Calculated properties

ScMgIn [P63/mmc] / r2SCAN / interband ε2 (3 eV) 14 / interband ε2 (5 eV) 11
Pd$_8$AuGa$_2$ [Immm, No. 71] / r2SCAN / interband ε2 (3 eV) 11 / interband ε2 (5 eV) 4.7
Mo$_2$FeB$_2$ [Immm, No. 71] / r2SCAN / interband ε2 (3 eV) 19 / interband ε2 (5 eV) 13
AuNi3N [No. 221] / r2SCAN / interband ε2 (3 eV) 10 / interband ε2 (5 eV) 11